| formula | case | theory | remark | Et − Ev (0/-1), Si₀.₇₅Ge₀.₂₅ [eV] |
|---|---|---|---|---|
| O-vacancy–Cl complex near the SiO₂/Si₀.₇₅Ge₀.₂₅(001) interface (Si₀.₇₅Ge₀.₂₅ strained to Si) | distance from interface 1 into the Si₀.₇₅Ge₀.₂₅: 0.3 Å | DFT (r2SCAN) | one site in one model; a metastable level in HSE06; the same calculation in HSE06 missed its lab check | 0.51 |